At the RPBE level, C diffusion along the Σ13 (431)[-111] symmetric tilt grain boundary in fcc Cu (remark: the same calculation in r2SCAN missed its lab check) shows a segregation energy from its most stable site in bulk Cu (negative if bound) of -0.61 eV.